Calculations on a (001) slab of CsZr₂Ga₂Te₂ (space group I4/mmm, No. 139) with r2SCAN+rVV10 yield a γ_surf of 0.4 J/m². Calculations on Rb3K5Nb8N16 (space group P-1) with r2SCAN yield a net magnetization of 0.0 μB per atom. Calculations on BaHBr (space group P4/nmm) with r2SCAN+U, at the ground state's structure yield an estimated 5d level depth (E_C − E_5d) of divalent europium of 0.06 eV. Calculations on BP:Be (N_Be = 10^20.37 cm⁻³, T_growth = 1100 °C, anion share = 0.6) with VASP (PBEsol) yield a log₁₀ of the hole density in cm⁻³ of 20.37, an acceptor ionization energy of 0.0710 eV and a supersaturation of the dopant of 0.518 eV. With VASP (HSE06 on PBE+U geometries), we obtain for the Cd defect in Ga₂₁In₁₅N₃₆ (layer thickness 10 nm) a log10 of the Shockley–Read–Hall lifetime of -4.39 s. Calculations on Ac3Mg3Ni2Zn (space group P-62m) with r2SCAN yield a calculated band gap of 0.0 eV. With HSE06, we obtain for half-Heusler VRuSb (space group F-43m, No. 216) a calculated band gap of 1.2 eV. Calculations on a (110) slab of Th₃GeS₂ (space group I4/mmm, No. 139) with PBE yield a γ_surf of 0.8 J/m². With PBEsol, with faces that PET-OMat relaxed and DFT didn't, we obtain for ScAlF₆ (space group R-3, No. 148) a formation energy of a 5 nm nanoparticle (slabs relaxed with an MLIP only) of -3.693 eV per atom. With HSE06, we obtain for Cd₂SbO₂(PO₄) (space group Cmc2₁, No. 36) a calculated band gap of 3.9 eV. With r2SCAN, we obtain for a (111) slab of Cu3Au-type PaIr₃ a γ_surf of 2.3 J/m². With RPBE, we obtain for a (001) slab of WIr₂ (space group Cmcm, No. 63) a RPBE activation energy for N₂ dissociation from the gas phase of 1.18 eV, a RPBE activation energy for N₂* dissociation of 1.62 eV, a DFT-RPBE transition state energy for dissociative chemisorption of N₂ of 1.18 eV, an adsorption energy of intact N₂ (RPBE) of -0.44 eV and a RPBE dissociative adsorption energy of N₂ (adjacent fragments) of -1.82 eV.